First-principles data

Formula, Symmetry, System, observed, Functional, Remark, Result
Sc3TiN4, No. 221, "under uniaxial strain of +3% in the [111] direction, other dimensions fixed", -, DFT (PBEsol), -, "density of states within about 0.2 eV of the Fermi level 0.166 states/eV per atom; energy relative to the unstrained cell 13.63 meV/atom; uniaxial stress, positive in tension 13.56 GPa"
ScTiO3, No. 167, -, -, hybrid DFT (HSE06), -, largest spin moment on one atom 0.642 μB
K2TaNbO6, No. 123, "+2% (001) biaxial strain, out-of-plane dimension fixed", -, DFT (PBEsol), without LO-TO splitting, highest zone-center phonon 811 cm⁻¹
ordered WS0.5Se1.5, No. 10, -, -, PBE+D3(BJ), -, volume 19 Å³ per atom
Nd2Ru3Fe3Si4, No. 10, -, -, DFT (PBEsol), -, formation energy -0.6 eV per atom
CaLa2S4 (calcium lanthanum sulfide), No. 122, -, -, DFT (PBEsol), -, electron effective mass 0.54 electron masses
CoCO3 (cobalt carbonate), No. 167, spin-restricted, -, DFT (PBE), -, energy relative to the ferromagnetic start 675.4 meV per Co atom
Au2CuAl, I-4m2, -, -, PET-MAD-S 1.6 (machine-learned potential), -, formation energy -0.2 eV per atom
PdTe2 (palladium ditelluride), No. 164, at 6 GPa, -, DFT (PBEsol), without LO-TO splitting, highest zone-center phonon 198 cm⁻¹
beta-NaS, P63/mmc, -1% uniaxial strain along [0001], -, DFT (PBE), -, calculated band gap 1.3 eV
NiAs-type nickel bismuthide, -, -, "band gap 0 eV (B8_1, a metal, no gap)", DFT (r2SCAN), -, calculated band gap 0.0 eV
MnCoNi2, No. 47, uniaxial [001] strain of -4.5%, -, MEAM (force field), -, "energy relative to the unstrained cell 17.21 meV/atom; uniaxial stress, positive in tension -11.71 GPa"